tetragonal silver gallium aluminum selenide (Ag₃Ga₂AlSe₆) in I4̄, #82 was studied in DFT-r2SCAN, where its thermal pressure coefficient along the a axis at 300 K equals 1.2 MPa/K, its thermal pressure coefficient along the b axis at 300 K equals 1.2 MPa/K and its c-axis thermal pressure coefficient at 300 K equals 0.81 MPa/K.

Within r²SCAN+rVV10, graphite (C) in P63/mmc is found to have a thermal pressure coefficient along the a axis at 300 K of -1.7 MPa/K, a thermal pressure coefficient along the b axis at 300 K of -1.7 MPa/K and a c-axis thermal pressure coefficient at 300 K of 0.96 MPa/K.

Within DFT-r2SCAN, scheelite-type BaWO₄ in I4₁/a, #88 is found to have a thermal pressure coefficient along the a axis at 300 K of 1.9 MPa/K, a thermal pressure coefficient along the b axis at 300 K of 1.9 MPa/K and a c-axis thermal pressure coefficient at 300 K of 2.4 MPa/K.

tetragonal strontium palladium phosphide (SrPd₂P₂) in I4/mmm, #139 was studied in DFT-r2SCAN, where its thermal pressure coefficient along the a axis at 300 K equals 6.1 MPa/K, its thermal pressure coefficient along the b axis at 300 K equals 6.1 MPa/K and its c-axis thermal pressure coefficient at 300 K equals 5.9 MPa/K.